Simulation summary

| formula | system | functional | remark | E_TS − E(gas-phase reactant) [eV] |
|---|---|---|---|---|
| HCOOH* → HCOO* + H* on Ir(111) already carrying 3.9 × 10¹⁴ CO/cm² | lateral cell area: 1.03 nm² | optB88-vdW//rev-vdW-DF2 | the same calculation in rev-vdW-DF2 missed its lab check on clean surfaces' barriers; any barrier to entering the layer is left out | -0.23 |
| the reaction Rh(CH2CHCHCH2)(Cp)* → Rh(CH2CHCHCH)(Cp)* + H* on Rh(111) precovered with 7.6 CO per nm² | 1.57 nm² cell | optB88-vdW//rev-vdW-DF2 | the same calculation in rev-vdW-DF2 missed its lab check on clean surfaces' barriers; only an estimate, as no saddle converged | -1.54 |
| HCOOH* → CHOH* + O* on Ru(10-15) precovered with 2.2 tmm nm⁻² | 1.35 nm² cell, tmm: trimethylenemethane | RPBE//rev-vdW-DF2 | the layer has a lower arrangement that the search missed; counts from the reactant's rearranged layer; the search may have missed a lower arrangement of the layer; any barrier to entering the layer is left out | 0.34 |
| reaction MoH2Cp2* → MoH2(Cp)* + (Cp)* on Mo(321) precovered with 1.8 (Cp) per nm² | lateral cell area: 1.67 nm² | optB88-vdW//rev-vdW-DF2 | the same calculation in rev-vdW-DF2 missed its lab check on clean surfaces' barriers; the barrier may be far too high, as the path may not begin at the reactant's lowest pose; any barrier to entering the layer is left out | -2.68 |